Calculations on the (11-20) surface of Si4C3Sn (R3m) (6.6 Å film) with r2SCAN yield a workfunction of 4.80 eV.

Calculations on a Te_Br center (next to 2 Ge and 1 Mn) in Br6GeMn2 (C2/m) (1/24 substitution) with HSE06 yield a calculated widest band gap in the vicinity of the Fermi level of 2.618 eV, a total magnetic moment per cell of 39 Bohr magnetons and a maximum atom-resolved spin moment of 4.564 Bohr magnetons.

Calculations on Sb substituting for Ta in TaNbSi3C5 (P3m1) (1 in 4) with r2SCAN yield a lattice constant a of 3.191 Å, a unit-cell parameter c of 13.60 Å, an average distance from the dopant site to its 4 nearest neighbors of 2.084 Å and a relative change in mean atomic volume of 0.573 %.

Calculations on FeMn4Ta5 (P4/mmm) with HSE06 yield a total magnetic moment per atom of 0.11 Bohr magnetons per atom.

With r2SCAN, we obtain for a (1 1 0)-oriented surface of MoPd8 (I4/mmm) (11.6-Å-thick slab) a mean nearest-neighbor separation of 2.686 Å, a distance between the top and bottom atomic planes of the slab of 9.660 Å and a minimum distance between any two atoms of 2.656 Å.

With vdW-DF3-opt1, we obtain for Ti substituting for Zr in Be17Zr2 (R-3m) (1 in 4) (remark: doubtful: it includes the strain energy of another functional's geometry) a substitution energy E_sub of 0.54 eV.

Calculations on a neutral V_Ag center in AgIn3Ti4 (I4/mmm) (32-atom supercell) with r2SCAN+SOC yield an electronic density of states near the Fermi level (within about 0.4 eV) of 0.989 states/eV per atom.

With r2SCAN, we obtain for FePt2Au3 (Cm) a ρ_calc of 17.88 g/cc, a mean nearest-neighbor separation of 2.721 Å, a lattice constant a of 12.15 Å, a b-axis lattice constant of 2.863 Å, a unit-cell parameter c of 5.690 Å and an interaxial angle β in the conventional cell of 103.4 degrees.

With r2SCAN, we obtain for an Y_Sn center in rock-salt SeSn (1/16 substitution) a lattice constant a of 6.025 Å, an average distance from the dopant site to its 6 nearest neighbors of 2.910 Å and a relative change in mean atomic volume of 0.135 %.

Calculations on Zn substituting for Al (next to 10 Al) in LaMnAl11 (P-1) (1 in 22) with LDA yield an electronic density of states near the Fermi level (within about 0.4 eV) of 0.452 states/eV per atom.

With HSE12, we obtain for a neutral Nb vacancy (site 1 of 2) in Nb3CN2 (R32) (48-atom cell) an electronic density of states near the Fermi level (within about 0.4 eV) of 0.266 states/eV per atom.

With PBEsol, we obtain for C3GeSi3Sn (Amm2) an incompressibility of 142 GPa.